[DFT (r2SCAN)] Ta3P (I-4), (110)-oriented surface: E_surf = 2.27 J/m2
[DFT (r2SCAN)] AgTi2NbTe6 (C2/m), (31-2)-oriented surface: E_surf = 0.17 J/m2
[DFT (r2SCAN)] Ni3P (I-4), (110)-oriented surface, NSP calculation: E_surf = 1.44 J/m2
[DFT (r2SCAN)] ScRh4Si2 (Pnma), (102)-oriented surface: E_surf = 2.10 J/m2
[DFT (r2SCAN)] Er2RuIr (P4/mmm), (210)-oriented surface: E_surf = 2.03 J/m2
[DFT (r2SCAN)] Er2OsIr (P4/mmm), (112) surface: E_surf = 1.82 J/m2
[DFT (r2SCAN)] Hf7ZrO16 (P-42m), (001)-oriented surface: E_surf = 3.55 J/m2
[DFT (r2SCAN)] Ta4Ni3B2 (P-62m), (11-21)-oriented surface: E_surf = 2.14 J/m2